DFT-HSE06 gives Cu2AlSi2As3Se2 [Imm2] a net spin moment of 0.0 μB/atom. HSE06+D3 predicts that Cu2Al2TeSe3 [Fmm2, no. 42] has a formation energy of -0.6 eV per atom. DFT-r2SCAN predicts that wurtzite BeTe (21-30) has a surface energy σ of 0.4 J/m2. DFT-r2SCAN predicts that ordered ScAs0.5P0.5 (20-21) [P63/mmc, no. 194] has a surface energy σ of 1.2 J/m2. DFT-r2SCAN predicts that PrScO3 [Pnma] has a formation energy of -3.8 eV per atom. DFT-r2SCAN predicts that Cu2MgHfO4 [P2/m, no. 10] has a formation energy of -2.3 eV per atom. DFT-r2SCAN predicts that NaCd2AlO4 [Pmn21] has a crystallographic density Dx of 4.96 g cm⁻³, an energy relative to competing phases of 51 meV/atom and a cohesive energy Ec of 4.25 eV per atom. DFT-r2SCAN gives Na2LiAgO2 [Ibam] a net spin moment of 0.0 μB/atom. DFT-r2SCAN gives the (301) surface of Be2GeSiBN5 [C2] a surface energy σ of 2.5 J/m2. r2SCAN+rVV10 predicts that ordered Mg0.2Hg0.8S (100) [I-4m2, no. 119] has a surface energy σ of 0.4 J/m2. r2SCAN+rVV10 gives SrCdPF [P4/nmm] a bulk modulus B of 60 GPa. r2SCAN+rVV10 predicts that Cs2MgTe2 [Pnnm, no. 58] has a crystallographic density Dx of 3.85 g cm⁻³ and a cohesive energy Ec of 2.83 eV per atom.